A Ga atom (bonded to 4 O; 3.94 Å from the defect) at interstitial H (charge -1; as H on metal; nearest metals Ga at 1.8 Å, In at 2.0 Å, Ga at 2.9 Å, In at 2.9 Å and In at 3.0 Å) in amorphous InGaZnO4 was studied in HSE06 on r2SCAN geometries (remark: such values missed their lab check; a learned potential made the glass; usually not the lowest form at this charge), where its gallium-71 quadrupolar coupling C_Q equals -28.6 MHz.